Simulation summary

Task: estimate the ωB97M-V//ωB97X-D3(BJ) result for gaseous NiI(NH2) (name: amidoiodonickel).
Answer: 2S+1 (ground state) 3

Task: estimate the ωB97M-V//ωB97X-D3(BJ) result for gaseous Ru(cyclo[C(CH2CH2)CHCHCHCHCH])(CH2CHCHCH2).
Answer: multiplicity of the electronic ground state 2

Q: What does ωB97M-V//ωB97X-D3(BJ) give for gaseous InMePh⁺ (cation of: methyl(phenyl)indium)?
A: The 2S+1 (ground state) is 1.

Task: estimate the ωB97M-V//ωB97X-D3(BJ) result for gaseous GaHEt⁻ (anion of: ethylhydridogallium).
Answer: 2S+1 (ground state) 1

Q: What does ωB97M-V//PBE0-D3(BJ) give for gaseous CoCp(CO)(py) (py: pyridine) (remark: a ground state's spin is unsure)?
A: The ground-state 2S+1 is 3.

Task: estimate the ωB97M-V//ωB97X-D3(BJ) result for gaseous Se(NMe2)⁺ (cation of: (dimethylamido)selenium).
Answer: 2S+1 (ground state) 1

Q: What does ωB97M-V//ωB97X-D3(BJ) give for gaseous AlCl(OH)⁻ (anion of: chloro(hydroxo)aluminium)?
A: The 2S+1 (ground state) is 1.

Task: estimate the ωB97M-V//ωB97X-D3(BJ) result for gaseous Rh(CO)2.
Answer: multiplicity of the electronic ground state 2

Task: estimate the ωB97M-V//ωB97X-D3(BJ) result for gaseous Mo(NtBu)(OH) (name: (tert-butylimido)(hydroxo)molybdenum).
Answer: 2S+1 (ground state) 4

Q: What does ωB97M-V//ωB97X-D3(BJ) give for gaseous MoCl2(CO)3⁻ (anion of: tricarbonyldichloromolybdenum)?
A: The 2S+1 (ground state) is 2.

Task: estimate the ωB97M-V//ωB97X-D3(BJ) result for gaseous Ir(C2H4)⁻ (anion of: (ethylene)iridium) (remark: a ground state's spin is unsure; spin-contaminated).
Answer: 2S+1 (ground state) 1

Q: What does ωB97M-V//ωB97X-D3(BJ) give for gaseous WHCl⁺ (cation of: chlorohydridotungsten)?
A: The 2S+1 (ground state) is 4.

Q: What does ωB97M-V//ωB97X-D3(BJ) give for gaseous Mo(acac)2⁺ (cation of: bis(acetylacetonato)molybdenum)?
A: The 2S+1 (ground state) is 4.

Q: What does ωB97M-V//ωB97X-D3(BJ) give for gaseous SiBr3?
A: The multiplicity of the electronic ground state is 2.

Task: estimate the ωB97M-V//PBE0-D3(BJ) result for gaseous WCl5(thf) (thf: tetrahydrofuran).
Answer: ground-state 2S+1 2

Task: estimate the ωB97M-V//PBE0-D3(BJ) result for gaseous RuOF3.
Answer: 2S+1 of the ground state 2

Q: What does ωB97M-V//ωB97X-D3(BJ) give for gaseous BH(NEt2)⁻ (anion of: (diethylamido)hydridoboron) (remark: the ion is at best metastable)?
A: The 2S+1 (ground state) is 1.

Task: estimate the ωB97M-V//ωB97X-D3(BJ) result for gaseous Nb(OH)3 (name: trihydroxoniobium) (remark: a ground state's spin is unsure).
Answer: 2S+1 (ground state) 1

Q: What does ωB97M-V//ωB97X-D3(BJ) give for gaseous Fe(PF3)2 (name: bis(trifluorophosphine)iron)?
A: The 2S+1 (ground state) is 3.

Task: estimate the ωB97M-V//ωB97X-D3(BJ) result for gaseous Ta(NtBu)(NEtMe)⁻ (anion of: (tert-butylimido)(ethylmethylamido)tantalum).
Answer: 2S+1 (ground state) 2

Task: estimate the ωB97M-V//ωB97X-D3(BJ) result for gaseous WH3⁻ (anion of: tungsten trihydride).
Answer: 2S+1 (ground state) 5

Q: What does ωB97M-V//ωB97X-D3(BJ) give for gaseous Rh(NMe2)3⁻ (anion of: tris(dimethylamido)rhodium)?
A: The 2S+1 (ground state) is 2.

Q: What does ωB97M-V//ωB97X-D3(BJ) give for gaseous NbCl2 (name: niobium dichloride)?
A: The 2S+1 (ground state) is 4.

Q: What does ωB97M-V//PBE0-D3(BJ) give for gaseous SbF?
A: The ground-state 2S+1 is 3.